{"compound": "Os on Ru(0001) at 105 °C and 5 Pa with −0.4% applied strain", "method": "RPBE", "minimum energy change for swapping with a second-layer atom [eV]": -0.12, "O + H barrier height [eV]": 1.64, "forward activation energy of the OH + H step [eV]": 0.73}
{"compound": "Pt-terminated Pt/Ir bilayer on Ru(0001) with an imposed strain of −1.5% at T = 75 °C and P = 100 Pa", "method": "RPBE", "minimum energy change for swapping with a second-layer atom [eV]": 0.76, "O + H barrier height [eV]": 0.61, "forward activation energy of the OH + H step [eV]": 0.24}
{"compound": "Rh on Ir(111) at 100 °C and 100 Pa with +2% applied strain", "method": "RPBE", "minimum energy change for swapping with a second-layer atom [eV]": 0.14, "O + H barrier height [eV]": 1.29, "forward activation energy of the OH + H step [eV]": 0.91}
{"compound": "Cu overlayer on Rh(111) at a temperature of 250 °C and a pressure of 100 Pa", "method": "PBE", "minimum energy change for swapping with a second-layer atom [eV]": 0.37, "O + H barrier height [eV]": 1.14, "log10 of the cleaning time in s": -1.07}